Within PBE, vacancy-ordered double perovskite Cs2PdBr6 (Fm-3m) is found to have a conduction-band effective mass of 0.53 m_e.
BaSrHfPbO6 (F-43m) was studied in PBE, where its conduction-band effective mass equals 0.30 m_e.
trigonal ScInAl2N4 (P3m1) (-0.75% biaxial strain in the (11-20) plane) was studied in rSCAN, where its conduction-band effective mass equals 0.31 m_e.
triclinic Ga2Ge4O11 (P-1) was studied in r²SCAN+rVV10, where its conduction-band effective mass equals 0.38 m_e.